We ran DFT (r2SCAN) on substitutional Cu on Si sites at the CoSi(001)/TiN(111) interface (B20 CoSi, Ti-terminated TiN) (area per solute 1.15 nm², supercell with 6:15 surface cells, rotation angle 0°, in-plane strains in TiN of 1.5% and -2.4%) (remark: not checked against measurements; an idealized interface, with no sites tried inside the TiN; r2SCAN probably overstates its magnetism; the host has moments that may be an artifact; the interface was relaxed in a higher electronic state; the conductor would break within itself first) and found that its bulk-to-surface segregation energy (substitutional in CoSi to the TiN fracture face, negative when the surface is preferred) is 0.85 eV.